We ran RPBE on r²SCAN geometries on Mn at an interstitial site in cubic Ta (Im-3m, no. 229) (remark: not checked against measurements) and found that its Mn defect formation energy (reference: elemental bulk Mn) is 2.90 eV.

When an extra Ru atom in amorphous SiOₓ with x = 1.5 (charge 0, mean over cells' lowest sites) is calculated with r²SCAN (remark: not checked against measurements; the glass is a bond-switching model), the formation energy in the Ru-rich limit (bulk Ru reference) is 1.32 eV and the solution energy with a gas-phase Ru atom as reference is -4.95 eV.

When Cu at an interstitial site in orthorhombic NiSi (Pnma, no. 62) is calculated with r²SCAN (remark: not checked against measurements; it pushes an atom of Ni off its site), the Cu defect formation energy (reference: elemental bulk Cu) is 1.74 eV.

We ran PBE0-D3(BJ) on r²SCAN+rVV10 geometries on one Ar atom in amorphous organosilicate dielectric (SiCOH) averaging 0.67 methyl groups per silicon atom (simulated as Si$_{27}$C$_{18}$O$_{45}$H$_{54}$) (at one cell's lowest site, centred 2.9 Å from the nearest atom of the undisturbed glass, closest contact Ar to H 3.01 Å) (remark: not checked against measurements; the glass is a bond-switching model) and found that its E(host + dissolved gas) − E(host) − E(free gas) is -0.18 eV.

We ran r²SCAN+rVV10 on r²SCAN geometries on interstitial In in amorphous Si$_{2}$N$_{2}$O (charge +1, Fermi level at mid-gap, mean over cells' lowest sites) (remark: not checked against measurements; a learned potential made the glass) and found that its formation energy in the In-rich limit (bulk In reference) is 1.02 eV and its solution energy with a gas-phase In atom as reference is -1.63 eV.

When an extra Nb atom in amorphous Ti42C17N41 (relaxed from the largest voids, mean over sites) is calculated with r²SCAN (remark: not checked against measurements; a learned potential made the glass), the formation energy in the Nb-rich limit (bulk Nb reference) is -0.94 eV.

When a substitutional Al impurity in hexagonal Ru (P6$_{3}$/mmc, no. 194) is calculated with PBEsol on r²SCAN geometries (remark: not checked against measurements), the Al defect formation energy (reference: elemental bulk Al) is -0.63 eV.

We ran RPBE on r²SCAN geometries on Si on the N site in hexagonal TaN (P-6m2, no. 187) (rich limits set by the pure elements or spontaneous vacancies, ignoring other compounds) (remark: not checked against measurements; may not be converged with the cell's size) and found that its solution energy of Si under Ta-rich conditions, relative to bulk Si is 3.24 eV and its solution energy of Si under N-rich conditions, relative to bulk Si is 5.13 eV.

When Ti on the Al site in cubic RuAl (Pm-3m, no. 221) is calculated with optB86b-vdW on r²SCAN geometries (remark: not checked against measurements), the dissolution energy of Ti with elemental bulk Ti and Al as reference states is -0.62 eV.

We ran optB86b-vdW on r²SCAN geometries on Cu at an interstitial site in tetragonal Nb$_{4}$N$_{3}$ (I4/mmm, no. 139) (remark: not checked against measurements) and found that its Cu defect formation energy (reference: elemental bulk Cu) is 2.71 eV.

We ran r²SCAN on Mn on the Al site in cubic Al$_{3}$Sc (Pm-3m, no. 221) (rich limits set by the pure elements or spontaneous vacancies, ignoring other compounds) (remark: not checked against measurements) and found that its solution energy of Mn under Al-rich conditions, relative to bulk Mn is 0.31 eV and its solution energy of Mn under Sc-rich conditions, relative to bulk Mn is -0.34 eV.

We ran PBE0-D3(BJ) on r²SCAN+rVV10 geometries on one CO molecule in amorphous Si4O5N2 (at one cell's lowest site, centred 2.86 Å from the nearest atom of the undisturbed glass, closest contact C to O 2.70 Å) (remark: not checked against measurements; a learned potential made the glass; for the intact gas, which may also react with the glass) and found that its E(host + dissolved gas) − E(host) − E(free gas) is -0.14 eV.

When one triplet O2 molecule in amorphous hydrogenated carbon (a-C:H) containing 36 at.% hydrogen (C$_{96}$H$_{54}$ model) (at one cell's lowest site, centred 2.63 Å from the nearest atom of the undisturbed glass, closest contact O to H 2.55 Å) is calculated with PBE0-D3(BJ) on r²SCAN+rVV10 geometries (remark: not checked against measurements; the glass is a bond-switching model; the search can miss sites where the gas takes an electron or reacts; another electronic state may be lower), the E(host + dissolved gas) − E(host) − E(free gas) is -0.20 eV.

When an isolated Na atom dissolved interstitially in an amorphous Si-rich SiN:H dielectric (H atomic fraction 13%) (charge +1, Fermi level at mid-gap, mean over cells' lowest sites) is calculated with r²SCAN (remark: not checked against measurements; the glass is a bond-switching model), the formation energy in the Na-rich limit (bulk Na reference) is -0.80 eV and the solution energy with a gas-phase Na atom as reference is -1.87 eV.

When Mg on the Ni site in cubic NiAl (Pm-3m, no. 221) (rich limits set by the pure elements or spontaneous vacancies, ignoring other compounds) is calculated with PBEsol on r²SCAN geometries (remark: not checked against measurements), the solution energy of Mg under Ni-rich conditions, relative to bulk Mg is 2.16 eV and the solution energy of Mg under Al-rich conditions, relative to bulk Mg is 1.04 eV.

When F at an interstitial site in cubic Rh (Fm-3m, no. 225) (most stable site, F next to 4 Rh, F taken from HF with release of H2) is calculated with r²SCAN (remark: not checked against measurements), the energy of solution ΔE$_{sol}$ (ZPE not included) is 5.18 eV and the ZPE-corrected solution energy is 5.15 eV.

When one He atom in amorphous Si2N2O (at one cell's lowest site, centred 2.58 Å from the nearest atom of the undisturbed glass, closest contact He to O 2.60 Å) is calculated with rev-vdW-DF2 on r²SCAN+rVV10 geometries (remark: not checked against measurements; a learned potential made the glass), the E(host + dissolved gas) − E(host) − E(free gas) is 0.02 eV.

We ran rev-vdW-DF2 on r²SCAN+rVV10 geometries on one HF molecule in Si$_{22}$C$_{22}$O$_{33}$H$_{66}$ model of organosilicate glass (SiCOH) with a methyl-to-silicon ratio of 1 (at one cell's lowest site, centred 2 Å from the nearest atom of the undisturbed glass, closest contact H to O 1.60 Å) (remark: not checked against measurements; the glass is a bond-switching model) and found that its E(host + dissolved gas) − E(host) − E(free gas) is -0.50 eV.

When Na on the Cu site in tetragonal CuAl$_{2}$ (I4/mcm, no. 140) is calculated with r²SCAN (remark: not checked against measurements), the dissolution energy of Na with elemental bulk Na and Cu as reference states is 3.17 eV.

We ran PBEsol on rescaled r²SCAN geometries on vacancy-trapped sulfur in cubic W (Im-3m, no. 229) (S next to 9 W, including the vacancy's formation, S taken from S2 gas) (remark: not checked against measurements) and found that its energy of solution ΔE$_{sol}$ (ZPE not included) is 1.24 eV and its solution energy including r2SCAN zero-point energy is 1.25 eV.

When vacancy-trapped oxygen in cubic Al (Fm-3m, no. 225) (O next to 3 Al, including the vacancy's formation, O taken from O2 gas) is calculated with RPBE on rescaled r²SCAN geometries (remark: not checked against measurements), the energy of solution ΔE$_{sol}$ (ZPE not included) is -2.48 eV and the solution energy including r2SCAN zero-point energy is -2.44 eV.

We ran HSE06 on r²SCAN geometries on an interstitial molybdenum impurity in amorphous hydrogenated carbon (a-C:H, 36% H) (charge 0, mean over cells' lowest sites) (remark: not checked against measurements; the glass is a bond-switching model; an electronic state is unsure) and found that its solution energy with a gas-phase Mo atom as reference is -2.94 eV.

When one H2 molecule in amorphous SiO2 of ordinary density, built by bond switching (at one cell's lowest site, centred 2.83 Å from the nearest atom of the undisturbed glass, closest contact H to O 2.53 Å) is calculated with r²SCAN+rVV10 (remark: not checked against measurements; the glass is a bond-switching model), the E(host + dissolved gas) − E(host) − E(free gas) is -0.12 eV and the vibrational zero-point contribution to the solution energy E$_{sol}$ is 0.06 eV.

We ran r²SCAN+rVV10 on one triplet O2 molecule in hydrogenated amorphous silicon nitride (SiN:H) with 20% H (modelled as Si44N62H26) (at one cell's lowest site, centred 2.55 Å from the nearest atom of the undisturbed glass, closest contact O to H 2.61 Å) (remark: not checked against measurements; the glass is a bond-switching model; the search can miss sites where the gas takes an electron or reacts) and found that its E(host + dissolved gas) − E(host) − E(free gas) is -0.34 eV and its vibrational zero-point contribution to the solution energy E$_{sol}$ is 0.01 eV.